{"formula": "Cl-adsorbed Au(111) (θ = 6.9 Cl/nm², initially adsorbate-free surface)", "case": "0.87 nm² surface cell", "xc": "RPBE//r2SCAN+rVV10", "remark": "a rebuilt layer, which a real surface needn't reach; r2SCAN+rVV10 missed its lab check on level shifts", "vacuum level relative to the Fermi level [eV]": 5.89, "ΔΦ relative to the unmodified surface [eV]": 0.90}
{"formula": "Mo₃Si", "sg": "Pm3̄n", "case": "substrate-free layer, 0.74 nm thick, parallel to the (111) plane, 11 atomic layers, symmetric Si termination", "xc": "DFT (r2SCAN)", "remark": "this method missed its lab check on elements' work functions", "workfunction ϕ [eV]": 4.34}
{"formula": "Pt₂Si", "sg": "I4/mmm", "case": "freestanding NW (wire axis ∥ [100], D = 0.77 nm), 12-atom Pt₈Si₄ repeat unit", "xc": "RPBE on rescaled r2SCAN geometries", "remark": "this method missed its lab check on elements' work functions", "workfunction ϕ [eV]": 4.61}
{"formula": "Ru₂Al₃", "sg": "I4/mmm", "case": "substrate-free layer, 1.26 nm thick, parallel to the (101) plane, 21-layer slab, Al-terminated on both sides, outermost Al–Al interlayer spacing 0.58 Å before relaxation", "xc": "DFT (r2SCAN)", "remark": "this method missed its lab check on elements' work functions", "workfunction ϕ [eV]": 4.02}
{"formula": "Pt₂Al₃", "sg": "P3̄m1", "case": "freestanding NW (wire axis ∥ [101̄0], D = 1.03 nm), 38-atom Al₂₂Pt₁₆ repeat unit", "xc": "PBEsol on rescaled r2SCAN geometries", "remark": "this method missed its lab check on elements' work functions", "workfunction ϕ [eV]": 4.62}
{"formula": "Ti", "sg": "P63/mmc", "case": "free-standing 5.1 nm thick (0001) film, 22 atomic layers", "xc": "RPBE on rescaled r2SCAN geometries", "remark": "this method missed its lab check on elements' work functions", "workfunction ϕ [eV]": 3.98}
{"formula": "bare NbN(100) following hydrogen adsorption, 1.3 × 10¹⁴ cm⁻² H added", "case": "0.78 nm² surface cell", "xc": "r2SCAN+rVV10", "vacuum level relative to the Fermi level [eV]": 3.72, "ΔΦ relative to the unmodified surface [eV]": 0.54}
{"formula": "adlayer of Cp on Al-terminated D023-ZrAl3(110)", "case": "surface cell area 1.47 nm²", "xc": "rev-vdW-DF2", "surface work function at 4.8 adsorbates/nm² [eV]": 4.06, "adsorbate Bader charge, averaged over the adlayer, at 4.8 adsorbates/nm² [e]": -0.84}
{"formula": "RuSi", "sg": "Pm3̄m", "case": "substrate-free layer, 1.44 nm thick, parallel to the (110) plane, 7-atomic-layer-thick film", "xc": "RPBE on rescaled r2SCAN geometries", "remark": "this method missed its lab check on elements' work functions", "workfunction ϕ [eV]": 4.80}
{"formula": "Ir", "sg": "Fm3̄m", "case": "freestanding NW (wire axis ∥ [111], D = 1.52 nm), 85 atoms per unit cell", "xc": "RPBE on rescaled r2SCAN geometries", "remark": "this method missed its lab check on elements' work functions", "workfunction ϕ [eV]": 4.77}
{"formula": "WC", "sg": "P6̄m2", "case": "substrate-free layer, 0.71 nm thick, parallel to the (0001) plane, 5 atomic planes, W termination on each side, ordered O adsorption on the top surface at 6.8 atoms nm⁻²", "xc": "PBEsol on rescaled r2SCAN geometries", "remark": "this method missed its lab check on elements' work functions", "WF (avg. of top and bottom faces) [eV]": 5.16}
{"formula": "Br-adsorbed Pd(111) (θ = 3.8 Br/nm², initially adsorbate-free surface)", "case": "0.79 nm² surface cell", "xc": "RPBE//r2SCAN+rVV10", "remark": "its electronic state is in doubt; r2SCAN+rVV10 missed its lab check on level shifts; r2SCAN+rVV10's magnetism here may be an artefact", "vacuum level relative to the Fermi level [eV]": 5.01, "ΔΦ relative to the unmodified surface [eV]": -0.01}